| Compound | Symmetry | Case | Functional | Remark | Result |
|---|---|---|---|---|---|
| monoclinic MoReS4 | #8 | +2.4% uniaxial strain along [010], other dimensions held | PBE+D3(BJ) | - | average nearest-neighbour interatomic distance 2.388 angstrom; shortest bond length from S to its first coordination sphere 2.366 angstrom; largest S–ligand distance in the first coordination shell 2.439 angstrom |
| AlCl3 | C2/m | +1.5% biaxial strain in the (001) plane | GW (G0W0@PBEsol) | - | calculated bandgap 7.70 eV |
| trigonal MnCoSeTe | #156 | - | AM05 | - | near-Fermi-level density of states (DOS, window half-width ≈ 0.2 eV) 0.845 states/eV per atom; Fermi-surface average of vF 2.951 10⁵ m/s; spin polarisation of the electronic states near the Fermi level -19.21 %; maximum local spin moment 3.312 μ_B |
| trigonal Cd3Hg3S4Se2 | #156 | - | PET-OMAD-S (machine-learned potential) | - | enthalpy of formation -0.39 eV/atom |
| trigonal RuCo2Si6 | #164 | - | DFT-LDA | - | enthalpy of formation -0.51 eV/atom |
| triclinic LuAgSb4O12 | #2 | - | PET-MAD-S 1.6 (machine-learned potential) | - | mean atomic volume 13.7 Å³ per atom |
| trigonal WSiC2 | #156 | - | DFT-LDA | doubtful: it includes the strain energy of another functional's geometry | enthalpy of formation 0.23 eV/atom |
| tetragonal TaNbO5 | #107 | - | DFT-LDA | - | mean atomic volume 18.5 Å³ per atom |
| orthorhombic MgSb2 | #38 | - | DFT (PBE) | doubtful: it includes the strain energy of another functional's geometry | structural energy difference relative to the P21/m form 45.60 meV/atom |
| Ni5CuSn6 | P-3m1 | - | SevenNet-l3i5 (machine-learned potential) | - | C44 50.35 GPa |
| alpha-niobium hemicarbide | #62 | +0.8% uniaxial strain along [010] | TPSS | - | near-Fermi-level density of states (DOS, window half-width ≈ 0.4 eV) 0.444 states/eV per atom |
| hexagonal Co2CO | #187 | on the lattice of Cr2CO | DFT (PBE) | - | calculated bandgap 0.00 eV |